Computed values

Crystal & System & Method & Remark & Result \\
\hline
isolated neutral F–Si atom pair & lowest potential curve found, separated-atom asymptote set to zero & scalar-relativistic PBE0 & not checked against measurements & interaction energy at a separation of 0.1 Å 9480.3 eV; interaction energy at a separation of 0.125 Å 6658.8 eV; interaction energy at a separation of 0.15 Å 4925.7 eV; interaction energy at a separation of 0.2 Å 2962.2 eV; interaction energy at a separation of 0.25 Å 1894.4 eV; interaction energy at a separation of 0.3 Å 1255.1 eV \\
gas-phase dissociative electron attachment e⁻ + BHMe2 → BMe2 + H⁻ & - & r2SCAN-D4//ωB97X-D3(BJ) & not checked against measurements & thermochemical threshold at 0 K 3.51 eV \\
Cl/Si(100)-(2×1) (1 ML, one Cl per dimer atom) & C atom (in C2H6N; bonded to 3 H and N; one of 4 alike) of reacted Sn(NMe2)4 (split into C4H12Cl2N2Sn (with Cl2 from the slab, with no bond to the surface) and 2 × C2H6N (on Si)), coverage = 0.85/nm2 & r2SCAN on r2SCAN+rVV10 geometries & other products may be lower & Bader atomic charge q(C) in the electronic ground state 0.43 e; Bader charge on C in the core-hole state, including the charge of the hole -0.77 e; Bader electrons gained by the adsorbate upon core-hole creation (overestimates the charge transfer) 0.20; range of initial-state C 1s core-level shifts among like atoms (max − min) 0.44 eV \\
gaseous TaH2 & name: tantalum dihydride & ωB97M-V//ωB97X-D3(BJ) & a ground state's spin is unsure & Ta 5d weight in the hole orbital created by vertical ionization 94 %; RMS radius of the vertically ionized orbital 1.3 angstrom \\